DFT results

Within DFT (PBEsol), an atomic Br adsorbate on the (111)-oriented surface of copper in Fm-3m (unreconstructed, B step (close-packed, triangular microfacet), vicinal (332), terrace width 11.7 Å, 1 Br per 7.6 Å of step, Br at the step bonded to 1 step-edge and 1 terrace Cu) is found to have a height relative to the unrelaxed step edge of 0.42 Å, a lateral offset from the unrelaxed step edge toward the lower terrace of 2.29 Å and a closest Br-Cu contact of 2.38 Å.